First-principles data

ordered Sn0.25Ge0.75Te in Cmc21
functional: rev-vdW-DF2
avg. distance from Ge to its 3 NNs: 2.811 angstrom

Ba4SnGeP4 in P21
functional: DFT (r2SCAN)
avg. distance from Ge to its 3 NNs: 2.417 angstrom
avg. distance from Sn to its 3 NNs: 2.535 angstrom